First-principles data

reaction Mo(N(CH3)2)4* + O* → Mo(CH3NCH2)(N(CH3)2)3* + OH* on Mo(321) | harmonic transition-state theory on optB88-vdW//rev-vdW-DF2 (remark: the same calculation in rev-vdW-DF2 missed its lab check on barriers) | log10 of the forward rate constant in s⁻¹ (200 °C, per site at unit coverages): 4.4 | log10 of the forward rate constant in s⁻¹ (300 °C, per site at unit coverages): 6.1 | log10 of the forward rate constant in s⁻¹ (400 °C, per site at unit coverages): 7.2 | log10 of the backward rate constant in s⁻¹ (300 °C, per site at unit coverages): 5.1